Calculated properties

rev-vdW-DF2 predicts that W at the coincidence interface of Rh(111) with two sheets of graphene (one solute atom per 0.81 nm², matched at 13:16 surface cells, rotated by 13.9°, graphene strained by -1.6% and -1.6%) (remark: not checked against measurements; an idealized interface, with no sites tried inside the graphene) has a segregation energy from a substitutional site in bulk Rh (negative if bound) (most stable site) of -0.38 eV. DFT (r2SCAN) predicts that Pd at the Rh Σ3 (112)[1-10] symmetric tilt GB (fcc) (substituting for Rh 3.6 Å from the boundary plane, one solute atom per 0.71 nm²) (remark: this method missed its lab check) has a segregation energy from a substitutional site in bulk Rh (negative if bound) of -0.05 eV. DFT (r2SCAN) predicts that Ag at the coincidence interface of Rh(111) with β-Si3N4(0001) (substituting for Rh 0.9 Å from the interface plane, one solute atom per 1.56 nm², matched at 25:3 surface cells, rotated by 30°, Si3N4 strained by 2% and 2%) (remark: not checked against measurements; an idealized interface, with no sites tried inside the Si3N4) has a segregation energy from a substitutional site in bulk Rh (negative if bound) of -0.69 eV. DFT (r2SCAN) predicts that In segregant at the Ti-terminated Rh(111)/TiN(111) coincidence interface (substituting on the most open Rh site, one solute atom per 1.00 nm², matched at 16:13 surface cells, rotated by 13.9°, TiN strained by -0.4% and -0.4%) (remark: not checked against measurements; an idealized interface, with no sites tried inside the TiN) has a segregation energy from a substitutional site in bulk Rh (negative if bound) of 0.62 eV. DFT (r2SCAN) predicts that W at the coherent interface of Rh(111) with Ru(0001) (one solute atom per 0.75 nm², matched at 1:1 surface cells, rotated by 0°, Ru strained by -0.6% and -0.6%) (remark: not checked against measurements; an idealized interface, with no sites tried inside the Ru) has a segregation energy from a substitutional site in bulk Rh (negative if bound) (most stable site) of 0.19 eV. DFT (r2SCAN) predicts that P at the Rh(111)/α-quartz SiO2(0001) coincidence interface with O-terminated SiO2 (substituting for Rh 0.4 Å from the interface plane, one solute atom per 0.81 nm², matched at 13:4 surface cells, rotated by 13.9°, SiO2 strained by -1.5% and -1.5%) (remark: not checked against measurements; an idealized interface, with no sites tried inside the SiO2; a lower, rearranged form isn't counted; may depend strongly on the coverage) has a segregation energy from a substitutional site in bulk Rh (negative if bound) of -1.42 eV. DFT (r2SCAN) predicts that Ta at the coincidence interface of Rh(111) with Si-terminated 3C-SiC(111) (substituting on the most open Rh site, one solute atom per 0.75 nm², matched at 4:3 surface cells, rotated by 30°, SiC strained by 0.7% and 0.7%) (remark: not checked against measurements; an idealized interface, with no sites tried inside the SiC) has a segregation energy from a substitutional site in bulk Rh (negative if bound) of 1.29 eV. RPBE predicts that interfacial Ti in the Rh(111)/bcc-Ta(110) coincidence-lattice supercell (one solute atom per 0.75 nm², matched at 6:5 surface cells, rotated by 19.5°, Ta strained by -0.4% and -2.4%) (remark: not checked against measurements; an idealized interface, with no sites tried inside the Ta) has a segregation energy from a substitutional site in bulk Rh (negative if bound) (most stable site) of 0.04 eV.